| Compound | System | Functional | Remark | Result |
|---|---|---|---|---|
| pristine silver (111) substrate | Mo atom (in Cl4Mo; bonded to 4 Cl, and to 2 Ag of the surface) of the adsorbed product of the step MoCl5 → MoCl4* + Cl*, areal coverage of 0.87 per square nanometer | RPBE ΔSCF on r²SCAN+rVV10 geometries | not checked against measurements; may be in another magnetic state; the product may have lower forms; less sure for a transition metal in a compound | Mo 3d5/2 core-level shift vs. Mo bonded to 6 C in gaseous molybdenum hexacarbonyl (adsorbate-free surface work function added) -3.44 eV |
| bare wurtzite ZnO(10-10) | Mo atom (bonded to 6 F, and to O of the surface) of intact adsorbed MoF6, coverage 0.75 per nm² | PBEsol ΔSCF on r²SCAN+rVV10 geometries | not checked against measurements; at best metastable, as a reacted form is lower; a bond of the surface opens; less sure, as electrons probably drifted into a level that the hole pulls down; less sure for a transition metal in a compound | Mo 3d5/2 core-level shift with respect to Mo bound to 6 F atoms in gaseous MoF6 -4.50 eV |